First-principles data

| crystal | space group | functional | result |
|---|---|---|---|
| Zr2Nb7Cd9 | P4/mmm | r2SCAN | density 8.33 g cm⁻³; energy relative to the most stable decomposition products 70 meV per atom; E_coh 3.66 eV/atom; electronic DOS g(E_F) 0.83 per eV per atom |
| ScTi₂W₃C₆ | R3m | r2SCAN | incompressibility 309 GPa |
| C₄H₄BBr | P2₁2₁2 | r2SCAN+D4 | total magnetic moment per atom 0.0 μB per atom |
| Cu₃GaS₄ | P-43m | r2SCAN | total magnetic moment per atom 0.0 μB per atom |